At the GGA-PBEsol level, ordered Si₀.₅Ge₀.₅ (R3m, No. 160) (-3% (11-20) biaxial strain) shows an out-of-plane strain normal to (11-20) of 1.836 %.

At the GGA-PBEsol level, wurtzite aluminium antimonide (P6₃mc, No. 186) (+1% (11-20) biaxial strain) shows an out-of-plane strain normal to (11-20) of -0.644 %.

At the GGA-PBEsol level, Ga₃AlP₃As (R3m, No. 160) (-4.5% (11-20) biaxial strain) shows an out-of-plane strain normal to (11-20) of 3.162 %.

At the r²SCAN level, zirconium sulfocarbide MAX phase (+2.4% (11-20) biaxial strain) shows an out-of-plane strain normal to (11-20) of -1.344 %.

According to GGA-PBE, GaAl₂AsSb₂ (P3m1, No. 156) (-2% (11-20) biaxial strain) has an out-of-plane strain normal to (11-20) of 1.284 %.

According to GGA-PBEsol, corundum-type indium sesquioxide (-1% (11-20) biaxial strain) has an out-of-plane strain normal to (11-20) of 0.939 %.

According to GGA-PBE, beta-tridymite SiO2 (P63/mmc) (-2% biaxial strain in the (11-20) plane) has an out-of-plane strain normal to (11-20) of 2.047 %.

At the GGA-PBEsol level, Sc₂In (P6₃/mmc, No. 194) (+1% (11-20) biaxial strain) shows an out-of-plane strain normal to (11-20) of -0.720 %.

According to GGA-PBE, wurtzite indium(III) antimonide (P6₃mc, No. 186) (+1% (11-20) biaxial strain) has an out-of-plane strain normal to (11-20) of -0.690 %.

According to GGA-PBEsol, CdPbSSe (R3m, No. 160) (+0.5% (11-20) biaxial strain) has an out-of-plane strain normal to (11-20) of -0.502 %.

According to r²SCAN, ScGaO₃ (P6₃/mmc, No. 194) (-1.2% (11-20) biaxial strain) has an out-of-plane strain normal to (11-20) of 1.198 %.

At the GGA-PBEsol level, dichromium tritelluride (Cr₂Te₃) (R-3, No. 148) (+0.5% (11-20) biaxial strain) shows an out-of-plane strain normal to (11-20) of -0.354 %.

According to GGA-PBEsol, In4GaP3Sb2 (R3m) (-4.5% biaxial strain in the (11-20) plane) has an out-of-plane strain normal to (11-20) of 4.102 %.

At the GGA-PBEsol level, CuPt-ordered GaP₀.₅As₀.₅ (R3m, No. 160) (-0.75% (11-20) biaxial strain) shows an out-of-plane strain normal to (11-20) of 0.425 %.

At the GGA-PBEsol level, CrTiNbN₃ (P3m1, No. 156) (+1% (11-20) biaxial strain) shows an out-of-plane strain normal to (11-20) of -0.687 %.

According to GGA-PBEsol, FeNiTe₂ (P-3m1, No. 164) (-3.6% (11-20) biaxial strain) has an out-of-plane strain normal to (11-20) of 3.311 %.

At the GGA-PBE level, magnesite (magnesium carbonate) (+3% (11-20) biaxial strain) shows an out-of-plane strain normal to (11-20) of -1.469 %.

According to GGA-PBE, TiCoSi (P-62m, No. 189) (-1.2% (11-20) biaxial strain) has an out-of-plane strain normal to (11-20) of 0.985 %.

According to LDA, hexagonal NiSe (P63/mmc) (+1% biaxial strain in the (11-20) plane) has an out-of-plane strain normal to (11-20) of -1.206 %.

According to GGA-PBE, FeNiGe (P63/mmc) (+2.4% biaxial strain in the (11-20) plane) has an out-of-plane strain normal to (11-20) of -2.760 %.

At the r²SCAN level, ordered Al₀.₅Ga₀.₅N (P3m1, No. 156) (-3% (11-20) biaxial strain) shows an out-of-plane strain normal to (11-20) of 2.166 %.

At the GGA-PBE level, Zr₂TaNbN₄ (P-6m2, No. 187) (-0.75% (11-20) biaxial strain) shows an out-of-plane strain normal to (11-20) of 0.492 %.

According to GGA-PBEsol, Ga₆SbAs₅ (P3m1, No. 156) (+4.5% (11-20) biaxial strain) has an out-of-plane strain normal to (11-20) of -2.264 %.

At the GGA-PBEsol level, Ti₂Co₂NiSi₄ (P3m1, No. 156) (-0.75% (11-20) biaxial strain) shows an out-of-plane strain normal to (11-20) of 0.794 %.